compound & symmetry & case & functional & remark & result \\
\hline
Ag3Cu3P2S8 & P1 & Hg substituting for Cu (site 2 of 3), 1 in 6 & r2SCAN & doubtful: the result may have an error that comes from the set-up or the analysis & mean distance from the doped site to its 4 nearest neighbours 2.734 Å \\
intermetallic V$_2$Pt$_9$Zn & P4/mmm & neutral platinum vacancy (site 1 of 4), 48-atom simulation cell, with respect to the elemental phases & r2SCAN+D3(BJ)-ATM & doubtful: it includes the strain energy of another functional's geometry & formation energy 1.59 eV \\
In$_3$Ga$_2$P$_2$As$_3$ (0 1 0) & Cm & 8.2 Å slab & r2SCAN+D3(BJ)-ATM & - & surface energy 0.74 J/m² \\
HgZn3Se2Te2 & P3m1 & Sb substituting for Se (next to 4 Zn), 1 in 8 & r2SCAN+rVV10 & - & theoretical widest gap near the Fermi level 0.555 eV; theoretical gap between filled and empty levels 0.000 eV \\
TlCdSb & - & (010) film, about 10 Å thick & HISS+SOC & - & theoretical band gap 0.43 eV \\
HgZn2S3 & P21 & Bi substituting for Hg, 1 in 4 & PET-OMAD-S+D3(BJ) (machine-learned potential) & - & substitution energy 0.65 eV \\
NbW3S7Se & P3m1 & P substituting for S (site 6 of 7), 1 in 21 & r2SCAN+D3(BJ) & - & lattice constant a 3.232 Å; lattice constant c 24.56 Å; mean distance from the doped site to its 3 nearest neighbours 2.416 Å; change in volume per atom -0.132 % \\
intermetallic Hf$_2$Fe$_3$Sn & P6$_3$/mmc & - & HSE06 & - & net magnetic moment 0.94 μB per atom \\
magnesium boride MgB$_4$ & Pnma & boron-site tin (5-fold site), sublattice concentration 1/32 & r2SCAN & - & lattice constant a 5.558 Å; lattice constant b 4.521 Å; lattice constant c 7.534 Å; mean distance from the doped site to its 5 nearest neighbours 2.300 Å; change in volume per atom 6.526 % \\
barium iridium oxide BaIrO$_5$ & P-1 & - & r2SCAN & - & density of states within about 0.4 eV of the Fermi level 0.574 states/eV per atom \\
magnesium mercury sulfide MgHg$_2$S$_3$ & Cm & - & LDA & - & volume 23.5 Å³ per atom \\
Cr$_2$Ag$_2$SbS$_6$ & C2/m & - & PBEsol & - & mean electron effective mass 0.40 electron masses \\